Compound; Space group; System; Theory; Remark; Result
Bi2GeO5; #36; -; Meep, on r²SCAN+rVV10 with the gap of HSE06; -; metalens zone efficiency at 633 nm 39.7 %
scandium disilicide (ScSi2); #65; (131) facet; DFT-r2SCAN; -; surface energy per unit area 0.83 J/m2
Rb4P2Se9; C2/c; -; strained cells' stresses (r²SCAN+rVV10); -; longitudinal modulus used as AMSET input 27 GPa
Ti2ZrHfSb2; #107; -; DFT-PBEsol; -; "density 8.51 g/cm³; energy above the convex hull of competing phases 3 meV/atom; DOS(EF) 0.54 per eV per atom"
stannite SnFeCu2Te4; -; -; DFT-HSE06; -; theoretical direct band gap 0.63 eV
Nb2SrRbO6; #123; -; r²SCAN+rVV10; -; "width of the transparency window above the lowest plasmon 2.30 eV; width of the spectral range with hyperbolic behavior 0.00 eV; metric chroma (C*) 24; CIELAB lightness 20; a* value -1; CIELAB b* -24"
Ti2InC; P63/mmc; -; DFT-r2SCAN; -; r2SCAN resistivity of a square wire of width 8 nm at 300 K 18.1 uOhm cm
Os2Ge3; #116; -; DFT-r2SCAN; without LO-TO splitting; highest Γ-point phonon frequency 332 1/cm
NiMnAs; #189; -; DFT-r2SCAN; -; "density 7.63 g/cm³; energy above the convex hull of competing phases 18 meV/atom; atomisation energy per atom 3.98 eV/atom; DOS(EF) 0.37 per eV per atom"
ZrSi2-type LuGe2; -; -; G₀W₀@r²SCAN; -; "τe at 2 eV (G₀W₀) 13.9 fs; electron inelastic mean free path λ at 2 eV in the G0W0 approximation 10.7 nm; electron inelastic mean free path λ at 5 eV in the G0W0 approximation 1.6 nm; hot-hole lifetime at 2 eV (G0W0) 5.3 fs; inelastic mean free path (IMFP) of 2 eV holes from G₀W₀ 3.3 nm"
SnAg7; #225; -; r²SCAN+rVV10; -; "imaginary part of the interband dielectric function averaged over 800–2500 nm 56.6; mean absorption cross section per unit volume of a small sphere in water at wavelengths from 700 to 1350 nm 1.9 μm² per μm³; mean absorption cross section per unit volume of a small sphere in water at wavelengths from 400 to 700 nm 21.5 μm² per μm³"
SnRbP; #186; -; r²SCAN+rVV10; -; bulk modulus K 33 GPa
ScCo3Ge2; P63/mmc; no spin; DFT-r2SCAN; -; "density 7.81 g/cm³; atomisation energy per atom 4.64 eV/atom; DOS(EF) 0.473 per eV per atom"
BiCaO3; #14; -; r²SCAN+rVV10; -; "density 6.94 g/cm³; energy above the convex hull of competing phases 18 meV/atom; atomisation energy per atom 4.72 eV/atom"
AlTi3C; #127; -; DFT-r2SCAN; -; cell volume per atom 14.5 A^3/atom
VNbO5; #9; -; DFT-r2SCAN; -; "clamped-ion dielectric permittivity ε(∞) 4.76; wavenumber of the lowest optical phonon at the Γ point 67 1/cm; wavenumber of the highest vibrational mode at the Brillouin zone center with TO–LO splitting 1012 1/cm; mean infrared-active phonon frequency 213 1/cm"
InNi2Pr4B6; #166; -; r²SCAN, with independent particles; -; "Im(ñ) of the film at 248 nm 2.24; 248 nm refractive index (RI) of the film 1.97"
A15 V3Ge; -; element: Ge, hole: whole; r²SCAN, with a whole hole; -; X-ray absorption cross section at the first maximum of the germanium K edge in the full-core-hole approximation 0.0288 Mb
SnKSb; #186; -; HSE06+D3; -; magnetic moment per atom 0.00 Bohr magnetons per atom
USrBa2O6; #14; -; Boltzmann equation in r²SCAN; -; "off-diagonal fraction κOD/κL at 300 K (BTE, r2SCAN) 19.18 %; ratio of largest to smallest principal lattice thermal conductivity at 300 K from the phonon Boltzmann equation at the r²SCAN level 1.14; smallest principal value of the lattice thermal conductivity tensor at 300 K from the Boltzmann transport equation with r²SCAN 1.63 W/(m·K); mean ratio of phonon line width to phonon frequency at 300 K (DFT-BTE, r2SCAN) 4.26 %; average lattice thermal conductivity at 300 K from the Boltzmann transport equation with r2SCAN 1.73 W/(m·K)"
(210) MgLa3N surface; #221; -; DFT-r2SCAN; -; work function 2.61 eV
RuMg8; #12; -; DFT-r2SCAN; the magnetic order is undecided; "maximum magnetic moment on an individual atom 0.24 Bohr magnetons; saturation magnetisation μ_0M_s 0.02 T; magnitude of the spin polarisation of the Fermi-level density of states 1 %; energy change from FM to the most stable non-FM ordering 2 meV per magnetic atom"
RhZrScSi2; #12; -; DFT-r2SCAN; -; "imaginary part of the interband dielectric function averaged over 800–2500 nm 28.5; mean absorption cross section per unit volume of a small sphere in water at wavelengths from 700 to 1350 nm 5.6 μm² per μm³; mean absorption cross section per unit volume of a small sphere in water at wavelengths from 400 to 700 nm 13.8 μm² per μm³"
stannite-type CZGS; -; -; Boltzmann equation in the hybrid HSE06; -; "ratio of coherences' conductivity κC to total lattice thermal conductivity at 300 K (Boltzmann equation, HSE06) 2.01 %; max-to-min anisotropy ratio of the phonon thermal conductivity at 300 K from HSE06 BTE calculations 1.13; lowest principal lattice thermal conductivity (LTC) at 300 K from an HSE06 phonon BTE calculation 7.38 W/(m·K); HSE06 mean relative line width of the phonon modes at 300 K from the Peierls-Boltzmann equation 2.94 %; Tr(κph)/3 at 300 K at the HSE06 level 8 W/(m·K)"
Ti3Si; #194; -; r²SCAN, from the Fermi surface; -; average plasma frequency 2.83 eV
Sc4Ni4Ge7; I4/mmm; (110) surface, no spin; DFT-r2SCAN; -; surface energy per unit area 1.47 J/m2
Ga4CdSrO8; #44; -; DFT-r2SCAN; -; phonon thermal conductivity κph in the direction where it is highest, from the Boltzmann equation with r2SCAN at 300 K 1.48 W/(m·K)
(20-1) AuIrLa2 surface; #11; -; DFT-r2SCAN; -; work function 2.75 eV
(021) Ga3LaCaS7 surface; #35; -; r²SCAN+rVV10; perhaps lowered by a distortion; surface energy per unit area 0.73 J/m2
TaWS4; P-6m2; -; rev-vdW-DF2; -; E_form -0.99 eV/atom
Nb6KSe8; #174; -; DFT-r2SCAN; -; bulk modulus K 84 GPa
Cu3LaS3; #162; -; DFT-HSE06; -; "theoretical direct band gap 2.52 eV; theoretical energy gap including spin-orbit interaction 2.24 eV; density 5.28 g/cm³; energy above the convex hull of competing phases 22 meV/atom"